{"formula": "monoclinic La2Ag2ZnSn", "sg": "Pc, No. 7", "xc": "PET-OMat-S (machine-learned potential)", "lowest q = 0 optical phonon frequency ν_opt (minus sign if imaginary) [cm-1]": 40.83}
{"formula": "tetragonal LaBiAl2O6", "sg": "I-42m, No. 121", "xc": "MACE-MPA-0 (machine-learned potential)", "lowest q = 0 optical phonon frequency ν_opt (minus sign if imaginary) [cm-1]": -120.4}
{"formula": "Mg6LuSc", "sg": "P-6m2", "xc": "PET-OMAD-S (machine-learned potential)", "lowest q = 0 optical phonon frequency ν_opt (minus sign if imaginary) [cm-1]": 75.53}
{"formula": "cubic LaAlO3", "sg": "Pm-3m, No. 221", "case": "in the unit cell of YAlO3", "xc": "MACE-MPA-0 (machine-learned potential)", "lowest q = 0 optical phonon frequency ν_opt (minus sign if imaginary) [cm-1]": 176.5}